Simulation summary

crystal; symmetry; system; theory; remark; axial ⁹¹Zr hyperfine coupling b (A∥ = a + 2b) [MHz]
hafnium zirconate; No. 7; strontium-strontium pair (SrHf–SrHf), polar orthorhombic phase, Hf and Zr in alternate (001) planes, charge -1, spin 1/2, about C1 symmetry, nucleus: Zr with 7 O at 2.02 to 2.29 Å, 3.99 Å from the atom with the most spin; DD-PBE0 on HSE06 geometries; "this charge is never the stable one; the isotropic part lacks core polarization"; -5.95
monoclinic zirconium oxide; No. 14; silicon-niobium pair (SiZr–NbZr), charge 0, spin 1/2, about C1 symmetry, nucleus: Zr with 7 O at 2.03 to 2.31 Å, 3.94 Å from the atom with the most spin; DD-PBE0 on HSE06 geometries; "hardly checked against measurements for such a metal; the isotropic part lacks core polarization"; -0.59
ZrSiO4; I41/amd; F on O's site next to a vacancy of Zr, charge 0, spin 1/2, about C1 symmetry, nucleus: Zr with 8 O at 2.13 to 2.28 Å, 4.16 Å from the atom with the most spin; DD-PBE0 on HSE06 geometries; "this charge is never the stable one; the isotropic part lacks core polarization"; -0.14